Calculated properties

Hf replacing Zn near the interface of an amorphous HfO2 layer on amorphous InGaZn4O7, 7.0 Å into the amorphous InGaZn4O7 from interface 1, at a site bonded to 4 O by HSE (remark: one site in one model; shallow levels aren't counted) => equilibrium charge state over the entire bandgap of amorphous InGaZn4O7 2 e